Calculated properties

PBE predicts that monoclinic CaMnO<sub>2</sub> [C2/m, no. 12] (-0.8% isotropic strain within the (001) plane) has an electron band mass of 0.99 m_0.
PBE gives K2Au2I3Cl3 [Fmm2] an electron band mass of 0.20 m_0.
PBEsol predicts that orthorhombic hafnium silicate [Fmmm, no. 69] has an electron band mass of 0.78 m_0.
PBEsol gives monoclinic Zr<sub>3</sub>Si<sub>3</sub>N<sub>8</sub> [Pm, no. 6] (remark: doubtful) an electron band mass of 0.81 m_0.
PBE gives LaTiBiO6 [P312] an electron band mass of 0.61 m_0.
LDA gives monoclinic manganese(II) iodide [C2/m, no. 12] (uniaxial strain ∥ [010]: +1.6%) (remark: doubtful) an electron band mass of 1.13 m_0.
r2SCAN predicts that tetragonal ordered W<sub>0.75</sub>Mo<sub>0.25</sub>O<sub>3</sub> [P4, no. 75] has an electron band mass of 0.28 m_0.
PW91 gives PbB2SnO6 [R-3] an electron band mass of 0.51 m_0.
LDA gives monoclinic scandium aluminate [C2/m, no. 12] (remark: doubtful) an electron band mass of 1.38 m_0.
revTPSS predicts that orthorhombic ordered Sn<sub>0.5</sub>Ge<sub>0.5</sub>O<sub>2</sub> [Pnc2, no. 30] (+3% biaxial strain parallel to (001), zero out-of-plane strain) has an electron band mass of 0.14 m_0.
PBEsol gives rhombohedral PbHg<sub>3</sub>S<sub>4</sub> [R3m, no. 160] (remark: doubtful: the gap is so narrow that the bands may be inverted) an electron band mass of 0.08 m_0.
PBEsol gives Al2PSb [R3m] an electron band mass of 0.16 m_0.
AM05 predicts that In2Ga3P5 [R3m] has an electron band mass of 0.12 m_0.
PBEsol+U predicts that rhombohedral MgNiTi<sub>2</sub>O<sub>6</sub> [R3, no. 146] has an electron band mass of 2.39 m_0.
PBEsol gives In2GaAlO6 [Cm] (+4.5% shear strain between [100] and [010]) an electron band mass of 0.21 m_0.
LDA gives tetragonal ordered In<sub>0.5</sub>Ga<sub>0.375</sub>Al<sub>0.125</sub>N [P-4, no. 81] an electron band mass of 0.09 m_0.
PBEsol predicts that CuAu-ordered AlInAs2 [P-4m2] (-0.8% uniaxial strain along [110]) has an electron band mass of 0.05 m_0.
mBJ gives orthorhombic ordered AlP<sub>0.25</sub>As<sub>0.75</sub> [Amm2, no. 38] an electron band mass of 0.34 m_0.
PBEsol predicts that cristobalite-like germanium diselenide [I-42d, no. 122] has an electron band mass of 0.54 m_0.
PBE gives α-germanium telluride (+1.6% isotropic strain within the (11-20) plane) an electron band mass of 0.30 m_0.
r2SCAN predicts that rhombohedral MoAsF [R3m, no. 160] (uniaxial strain ∥ [1-100]: +2.25%) (remark: doubtful) has an electron band mass of 0.94 m_0.
rev-vdW-DF2 predicts that orthorhombic InB<sub>2</sub>N<sub>3</sub> [Fmm2, no. 42] has an electron band mass of 0.41 m_0.
GLLB-SC gives trigonal InGa<sub>2</sub>N<sub>3</sub> [P3m1, no. 156] (+2% isotropic strain within the (0001) plane) an electron band mass of 0.12 m_0.
PBEsol gives monoclinic GeC<sub>3</sub>O<sub>8</sub> [C2, no. 5] (+4.5% biaxial strain parallel to (001), zero out-of-plane strain) an electron band mass of 0.93 m_0.
AM05 gives cubic rubidium lead iodide [Pm-3m, no. 221] an electron band mass of 0.16 m_0.
r2SCAN predicts that Cs2CO3 [P63/mcm] has an electron band mass of 0.59 m_0.
r2SCAN predicts that Mg2GeO4 [P-3m1] (+0.5% biaxial strain in the (0001) plane) has an electron band mass of 0.39 m_0.
RPBE predicts that fluorite strontium chloride [Fm-3m, no. 225] (constrained to the BaCl<sub>2</sub> lattice) has an electron band mass of 0.39 m_0.
LDA predicts that rhombohedral Pb<sub>3</sub>Zn<sub>2</sub>S<sub>3</sub>Se<sub>2</sub> [R3m, no. 160] has an electron band mass of 0.61 m_0.
r²SCAN+rVV10 gives monoclinic Sc<sub>3</sub>YB<sub>2</sub>N<sub>6</sub> [Cm, no. 8] (-3% isotropic strain within the (100) plane) an electron band mass of 1.07 m_0.
LAK predicts that ZrSnO4 [C2] (+1.5% biaxial strain in the (001) plane) has an electron band mass of 0.68 m_0.
PBE predicts that a 2D sheet of ordered Sn<sub>0.5</sub>Ge<sub>0.5</sub>Bi<sub>2</sub>Te<sub>4</sub> (in-plane uniaxial ε = +0.75%, ⊥ shortest lattice translation) has an electron band mass of 0.10 m_0.